Computed values

Task: estimate the PBE+D3(BJ) result for ZnSnAsSb in R3m, no. 160.
Answer: DOS within ~0.4 eV of E_F 0.079 states/eV per atom

Task: estimate the vdW-DF-C09 result for Ge2Al2S5 in P-3m1, no. 164.
Answer: volume 19.0 Å^3/atom

Q: What does GGA-PBE give for the Mg_Li defect in Li6CoCl8 in I4/mmm, no. 139 (1 in 12) (remark: doubtful)?
A: The DOS within ~0.4 eV of E_F is 0.175 states/eV per atom and the spin polarization P close to the Fermi level is -100 %.

Task: estimate the DFT-LDA result for a (001) slab of W2MoSi6 in C222, no. 21 (19.8 Å film).
Answer: computed E_g 0.00 eV

Q: What does GGA-PBE give for Ti5Ni3Si8 in Pm, no. 6?
A: The volume is 13.9 Å^3/atom.

Q: What does GGA-PBE give for a sheet of Ti2STe3?
A: The work function is 4.58 eV.

Task: estimate the optB88-vdW result for a (110) slab of CsCl-type iron rhodium (17.0 Å film).
Answer: DOS within ~0.2 eV of E_F 0.960 states/eV per atom, spin polarization P close to the Fermi level -72.49 % and largest single-site spin moment (m_max) 3.235 Bohr magnetons

Task: estimate the GGA-PBEsol result for the Bi_Sc defect in LuSc2F9 in Cmmm, no. 65 (1 in 4).
Answer: unit-cell parameter a 5.936 Å, unit cell dimension b 17.67 Å, c 4.193 Å, average bond length at the dopant site (6 nearest neighbors) 2.228 Å and atomic volume change ΔΩ/Ω_0 6.132 %

Q: What does GGA-PBEsol give for δ-CsPbI3 in Pnma?
A: The computed E_g is 2.37 eV.

Task: estimate the DFT-LDA result for a (111) slab of cuprite-type disilver oxide in Pn-3m, no. 224 (5.4 Å film).
Answer: CBM depth below vacuum 4.88 eV

Q: What does DFT-LDA give for a (001) slab of zirconium monosulfide (ZrS) in P4/nmm, no. 129 (10.7 Å film)?
A: The computed E_g is 0.00 eV.
As measured, bulk ZrS (NaCl type, Fm-3m) has a band gap of 0 eV (a metal, no gap).

Q: What does CHGNet 0.3.0 (machine-learned potential) give for a (110) slab of chalcopyrite CuTlSe2 (4.1 Å film)?
A: The surface energy per unit area is 0.15 J/m^2.

Task: estimate the PBE+D3(BJ) result for a sheet of MoReS4 in C2/m, no. 12 (1 layer).
Answer: cleavage energy 0.59 J/m^2

Task: estimate the GGA-PBE result for the neutral Ge_i defect in Si2CGe in P-4m2, no. 115 (32-atom cell, from the pure elements).
Answer: formation energy E_f 2.27 eV

Task: estimate the GGA-PBE result for N substituting for O (site 3 of 6) in MgZn2O3 in P3m1 (5.56% N).
Answer: cell spin magnetic moment 1 Bohr magnetons and largest single-site spin moment (m_max) 0.433 Bohr magnetons

Task: estimate the GGA-PBEsol result for the N_O defect (site 2 of 3) in theta-aluminum(III) oxide in C2/m, no. 12 (5.56% N).
Answer: cell spin magnetic moment 1 Bohr magnetons and largest single-site spin moment (m_max) 0.528 Bohr magnetons

Task: estimate the HSE result for a sheet of SnBiSbTe4 in R3m, no. 160 (1 layer).
Answer: computed E_g 0.91 eV

Task: estimate the PBE0 result for the neutral V_Al defect (site 1 of 4) in GaAl4Sb5 in Cm, no. 8 (30-atom cell) (remark: doubtful).
Answer: cell spin magnetic moment 3 Bohr magnetons and largest single-site spin moment (m_max) 0.228 Bohr magnetons

Task: estimate the GGA-PBEsol result for the O_N defect in Ti2CN in R-3m, no. 166 (1 in 7).
Answer: DOS within ~0.4 eV of E_F 0.324 states/eV per atom

Q: What does GGA-PBEsol give for a (100) slab of Pb2SSe in P4/nmm, no. 129 (6.4 Å film)?
A: The average distance from each atom to its closest neighbor is 2.693 Å, the z_max − z_min of the slab's atomic positions is 4.183 Å and the shortest interatomic distance is 2.517 Å.

Q: What does GGA-PBEsol give for a (11-20) slab of In2PAs in R-3m, no. 166 (9.8 Å film)?
A: The surface energy per unit area is 0.71 J/m^2.

Task: estimate the mBJ result for Zn2SiGeAs4 in I-4, no. 82.
Answer: computed largest eigenvalue gap in the neighborhood of the Fermi level 1.339 eV and computed gap between the highest occupied and lowest unoccupied levels 1.339 eV

Q: What does GGA-PBEsol give for a (110) slab of B1 lutetium monosulfide (9.4 Å film)?
A: The average distance from each atom to its closest neighbor is 2.613 Å, the z_max − z_min of the slab's atomic positions is 7.668 Å and the shortest interatomic distance is 2.553 Å.

Q: What does GGA-PBE give for Zn4La2C2AsP in P4mm (remark: doubtful)?
A: The DOS within ~0.4 eV of E_F is 0.141 states/eV per atom.